formula	space group	system	functional	remark	result
ScAl	Pm-3m	aluminum monovacancy	DFT-PBEsol	the same calculation in r2SCAN missed its lab check on diffusion in compounds	effective formation energy (stoichiometric crystal at 300 °C) 1.09 eV
gas-phase reaction cyclo[CH2CH2CH2CHCH] → CpH + H2	-	-	PBE0-D3(BJ)	the same calculation in ωB97M-V missed its lab check on main-group barriers	activation enthalpy at 298 K (one step) 229.4 kJ/mol; activation entropy at 298 K and 1 bar (one step) -12 J/(mol K)